Calculated properties

first-order saddle point on the gas-phase ligand-exchange pathway from TaBr₅ + SiH(CH₃)₃ to TaHBr₄ + SiBr(CH₃)₃, singlet path
functional: ωB97X-D3(BJ)
length of the developing silicon–bromine bond: 2.57 Å
Mayer bond order of the forming Si-Br bond: 0.55

SiBr(OH)₃ + H₂O → Si(OH)₄ + HBr TS (protolysis, gas phase), singlet path
functional: ωB97X-D3(BJ)
length of the breaking Si–Br bond: 2.44 Å
Si–Br Mayer BO (bond being broken): 0.81
length of the breaking H–O bond: 0.97 Å
H–O Mayer BO (bond being broken): 0.93
length of the developing silicon–oxygen bond: 1.97 Å
Mayer bond order of the forming Si-O bond: 0.57